Calculated properties

[DFT (r2SCAN)] Ac2Th2O6Te [Cmcm]: DOS effective mass of electrons mde = 8.53 m0, lightest principal electron mass = 2.55 m0, vertical energy gap from the conduction band edge to the next band up = 0.33 eV, DOS effective mass md* for holes = 6.79 m0, minimum eigenvalue of the hole effective-mass tensor = 0.42 m0, splitting between the top two valence bands at the VBM = 0.01 eV
[DFT (r2SCAN)] Ag2SrSiS4 [I-42m]: DOS effective mass of electrons mde = 0.268 m0, lightest principal electron mass = 0.228 m0, heaviest principal electron mass = 0.40 m0, vertical energy gap from the conduction band edge to the next band up = 1.64 eV, DOS effective mass md* for holes = 0.49 m0, minimum eigenvalue of the hole effective-mass tensor = 0.387 m0